With r2SCAN+rVV10, we obtain for the reaction Ta(NMe2)5 → Ta(NMe2)4* + NMe2* (dissociative adsorption) on bare α-quartz SiO2(0001), closed by siloxane bridges (1.44 nm² cell) an outward dipole moment of the cell at the transition state relative to the unreacted surface of 0.87 e Å.
Calculations on the reaction Si-H* + Zr(NEtMe)4 → Si-Zr(NEtMe)3* + HNEtMe (ligand exchange on a hydrogen-ended surface) on H-terminated Si(100)-(2×1) with one H per dimer atom (1.18 nm² supercell) with r2SCAN+rVV10 yield a reaction-induced change in the cell's outward surface dipole, with any gaseous byproduct removed, relative to the surface before the step of 0.61 e Å.